RPBE run on Co substituting for Al at the Σ5 (210)[001] symmetric tilt grain boundary in L12 Al3Sc, 0.89 solute atoms per nm² (remark: not checked against measurements) finished: segregation energy relative to the equivalent site in bulk Al₃Sc (negative if bound), most stable site = -0.95 eV